{"formula": "regular Si atom (as a self-trapping site) near the interface of HfO2/SiO2 on Si(001)", "case": "2.5 Å into the amorphous SiO2 from interface 4, the lower (001) face of Si against SiO2, at a site bonded to 4 O", "xc": "HISS", "remark": "one site in one model; shallow levels aren't counted", "equilibrium charge state for any Fermi level position in the Si gap [e]": 0.00}
{"formula": "Si dangling bond (backed by three O) with Al in place of the Si near the interface of SiO2 on Si(110)", "case": "4.3 Å into the amorphous SiO2 from interface 2", "xc": "HISS", "remark": "one site in one model; shallow levels aren't counted", "equilibrium charge state for any Fermi level position in the Si gap [e]": 0.00}
{"formula": "O interstitial close to the Si(001)/Si4O5N2 interface", "case": "0.6 Å into the Si from interface 1, bonded to 2 Si at charge 0", "xc": "DFT (r2SCAN)", "remark": "one site in one model; shallow levels aren't counted", "equilibrium charge state for any Fermi level position in the Si gap [e]": 0.00}
{"formula": "Si dangling bond back-bonded to three Si atoms, plus added SH, near the HfO2/Si(001) interface", "case": "0.7 Å into the Si from interface 2, the lower (001) face of Si against HfO2", "xc": "hybrid DFT (HSE06)", "remark": "one site in one model; shallow levels aren't counted; a lower structure may be missing; the passivant also bonds to other atoms; a nearby site is lower; a lower state of another sort isn't counted; its depth differs with its charge", "equilibrium charge state for any Fermi level position in the Si gap [e]": 0.00}
{"formula": "interstitial oxygen near the interfaces of a Hf0.5Zr0.5O2/SiO2 bilayer dielectric on Si(001)", "case": "3.3 Å into the amorphous Hf0.5Zr0.5O2 from interface 3, the second interface of SiO2 with Hf0.5Zr0.5O2, bonded to 1 Hf + 2 Zr at charge -2", "xc": "TASK", "remark": "one site in one model; shallow levels aren't counted; includes a wider rearrangement of the stack; the defect moves or rebonds away from this site", "equilibrium charge state for any Fermi level position in the Si gap [e]": -2}